Calculated properties

Q: What does HSE give for a H_i-N_O pair in monoclinic HfO2 in P21/c (on the O site with 3 Hf neighbours at a mean 2.08 Å, net spin 1 μB at charge +1 and 0 μB at charge 0) (remark: one charge is never the lowest (negative U))?
A: The ε(0/+) − E_v is 1.17 eV and the E_c − ε(0/+) is 4.55 eV.

Q: What does dielectric-dependent range-separated hybrid r2SCAN give for Bi_S defect in a free-standing 1T-SnS2 monolayer (remark: the same atoms are lower as another defect; such values missed their lab check)?
A: The ε(+/2+) − E_v is 0.78 eV, the E_c − ε(+/2+) is 2.81 eV and the CTL (+2/+1) w.r.t. vacuum is -7.25 eV.

Task: estimate the r2SCAN with HSE06 band edges result for Cu_i in B20 RuSi (remark: an unsure finite-size correction; a lower state may be missing; spin-orbit coupling matters here, and is left out; less sure for a partly filled d or f shell; this method missed its lab check).
Answer: ε(0/+) − E_v 0.49 eV and E_c − ε(0/+) 0.25 eV

Q: What does DD-RSH-CAM give for Be on Si's site in alpha-quartz SiO2 in P3221 (remark: the host's gap may be too wide)?
A: The ε(2−/−) − E_v is 5.76 eV and the E_c − ε(2−/−) is 5.17 eV.

Q: What does r2SCAN+rVV10 + spin-orbit coupling give for C on Se's site in free-standing monolayer InSe (remark: such values missed their lab check)?
A: The ε(0/+) − E_v is -0.02 eV, the E_c − ε(0/+) is 2.06 eV, the CTL (+1/0) w.r.t. vacuum is -6.26 eV, the ε(−/0) − E_v is 1.32 eV, the E_c − ε(−/0) is 0.72 eV and the CTL (0/-1) w.r.t. vacuum is -4.92 eV.

Task: estimate the dielectric-dependent range-separated hybrid r2SCAN result for free-standing single layer of 1T-ZrS2 with one adsorbed oxygen atom (remark: the same atoms are lower as another defect; no stable state was found at the charge between them; such values missed their lab check).
Answer: ε(2−/0) − E_v 2.40 eV, E_c − ε(2−/0) 0.46 eV and CTL (0/-2) w.r.t. vacuum -5.10 eV

Q: What does HSE give for a Va_Si-Va_Si pair in Si (in its lowest form at each charge) (remark: the spin is unsure)?
A: The ε(−/0) − E_v is 0.81 eV, the rate of change with pressure of E_T − E_V for the (0/-1) level is 8 meV/GPa and the linear pressure coefficient of E_CBM − ε(0/-1) is -26 meV/GPa.

Q: What does HSE give for an O_i-Si_In pair in bixbyite In2O3 (in its lowest form at each charge) (remark: not checked against measurements)?
A: The ε(−/+) − E_v is 2.25 eV, the rate of change with pressure of E_T − E_V for the (+1/-1) level is 30 meV/GPa and the linear pressure coefficient of E_CBM − ε(+1/-1) is 7 meV/GPa.

Q: What does DD-RSH-CAM give for Gd on W's site in 2H-WS2 in P63/mmc (remark: the carriers may be the host's own; not converged with the cell's size; this method missed its lab check; 4f levels left out)?
A: The ε(2−/−) − E_v is 0.94 eV and the E_c − ε(2−/−) is 0.68 eV.

Task: estimate the HSE result for As_Zn in ZnSe (remark: a charge may not be stable; the host's gap may be too narrow).
Answer: ε(+/2+) − E_v 0.16 eV and E_c − ε(+/2+) 2.26 eV

Q: What does DD-RSH-CAM give for As_O in t-ZrO2 (remark: this method missed its lab check)?
A: The ε(−/+) − E_v is 4.29 eV and the E_c − ε(−/+) is 2.37 eV.

Q: What does HSE give for As_i in alpha-GeTe (remark: a lower state may be missing; spin-orbit coupling matters here, and is left out; may be too deep; a charge may not be stable; a less sure level; this method missed its lab check)?
A: The ε(0/+) − E_v is 0.01 eV and the E_c − ε(0/+) is 0.72 eV.

Task: estimate the HSE result for Sr on Ti's site in rutile TiO2 in P42/mnm (remark: the host's gap is unsure).
Answer: ε(−/0) − E_v 0.25 eV, E_c − ε(−/0) 3.16 eV, ε(2−/−) − E_v 0.51 eV and E_c − ε(2−/−) 2.90 eV

Q: What does DD-RSH-CAM give for Ru_i in hexagonal La2O3 (remark: a lower state may be missing; less sure for a partly filled d or f shell; r2SCAN misplaces the host's 4f levels; an unsure finite-size correction; the host's gap may be too wide; this method missed its lab check)?
A: The ε(4+/5+) − E_v is 1.51 eV and the E_c − ε(4+/5+) is 4.77 eV.

Q: What does r2SCAN+rVV10 give for free-standing single layer of 1T-ZrSe2 with one adsorbed selenium atom (remark: such values missed their lab check)?
A: The ε(0/2+) − E_v is -0.35 eV, the E_c − ε(0/2+) is 1.19 eV, the CTL (+2/0) w.r.t. vacuum is -6.34 eV, the ε(2−/0) − E_v is 1.01 eV, the E_c − ε(2−/0) is -0.17 eV and the CTL (0/-2) w.r.t. vacuum is -4.98 eV.

Task: estimate the DD-RSH-CAM result for Ni_i in monoclinic Ga2O3 (remark: a lower state may be missing; less sure for a partly filled d or f shell; a charge may not be stable; the carriers may be the host's own; the host's gap may be too wide; this method missed its lab check).
Answer: ε(3+/4+) − E_v 0.91 eV and E_c − ε(3+/4+) 4.83 eV